First-principles data

Calculations on the (110) surface of FeRh2Al3 [P4/mmm] (8.3 Å film) with PET-OMat-S (machine-learned potential) yield a surface energy σ of 1.93 J/m2. Calculations on the (110) surface plane of RuIr$_8$ [I4/mmm, no. 139] (17.2 Å film) with SevenNet-0 (machine-learned potential) yield a surface energy σ of 2.74 J/m2. With PET-OMAD-S (machine-learned potential), we obtain for the (10$\bar{1}$1) surface plane of TiAg$_2$ [P6/mmm, no. 191] (6.7 Å film) a surface energy σ of 1.41 J/m2. Calculations on the (110) surface of Ag3Cu7 [Pmmm] (6.1 Å film) with PET-OMAD-S (machine-learned potential) (remark: doubtful: the cells may differ in a second way, such as a distortion that only some of them made, so their differences needn't come from the stated change) yield a surface energy σ of 1.51 J/m2. Calculations on the (110) surface plane of Ag$_4$CuZn$_5$ [P4/mmm, no. 123] (4.2 Å film) with DFT (PBEsol) yield a surface energy σ of 1.10 J/m2. Calculations on the (100) surface plane of Cs$_2$CaClI$_3$ [Immm, no. 71] (10.7 Å film) with hybrid DFT (HSE06) yield a surface energy σ of 0.15 J/m2. Calculations on the (001) surface plane of CoNi [C2/m, no. 12] (15.1 Å film) with MEAM (force field) yield a surface energy σ of 1.83 J/m2. Calculations on the (10$\bar{1}$0) surface plane of Y$_6$MoSb$_2$ [P$\bar{6}$2m, no. 189] (7.0 Å film) with DFT (r2SCAN) yield a surface energy σ of 0.89 J/m2. With hybrid DFT (HSE06), we obtain for the (101) surface of Pd2AgCu3 [P4/mmm] (11.4 Å film) (remark: doubtful: it includes the strain energy of another functional's geometry) a surface energy σ of 1.40 J/m2. Calculations on the (100) surface plane of YBiV$_2$O$_8$ [I$\bar{4}$m2, no. 119] (10.8 Å film) with HSE12+SOC (remark: doubtful: it includes the strain energy of another functional's geometry) yield a surface energy σ of 0.41 J/m2. Calculations on the (010) surface plane of SbAlTe$_3$ [P2$_1$/m, no. 11] (4.0 Å film) with DFT (LDA) (remark: doubtful: it includes the strain energy of another functional's geometry) yield a surface energy σ of 0.24 J/m2. With r²SCAN+SOC, we obtain for the (101) surface plane of V$_5$RhPt$_4$ [P4/mmm, no. 123] (10.6 Å film) (remark: doubtful: it includes the strain energy of another functional's geometry) a surface energy σ of 2.74 J/m2. With DFT (r2SCAN), we obtain for the (010) surface plane of CoGa$_2$Al$_6$ [Immm, no. 71] (11.9 Å film) a surface energy σ of 1.29 J/m2. With DFT (r2SCAN), we obtain for the (010) surface plane of PuNiC$_2$ [Amm2, no. 38] (4.5 Å film) (remark: doubtful: it includes the strain energy of another functional's geometry) a surface energy σ of 2.00 J/m2. With HSE12s, we obtain for the (001) surface of PoSe3 [Im-3m] (11.7 Å film) (remark: doubtful: it includes the strain energy of another functional's geometry) a surface energy σ of 0.05 J/m2. Calculations on the (101) surface plane of AgF$_2$ [I4/mcm, no. 140] (8.6 Å film) with vdW-DF-cx yield a surface energy σ of 0.56 J/m2.